First-principles data

Compound  System  Theory  z(B) − z(top atoms of clean surface) [Å]  Distance from the boron atom to its nearest silicon neighbor [Å]  Distance from the boron atom to its nearest titanium neighbor [Å]  Atoms-in-molecules (AIM) charge of boron [e]
subsurface interstitial B under the Si/Ti-terminated C54-TiSi2(131) surface  axes a < b < c, 1.4 B atoms/nm², most stable site up to 2.15 Å deep  rev-vdW-DF2  -1.01  2.07  2.40  -1.57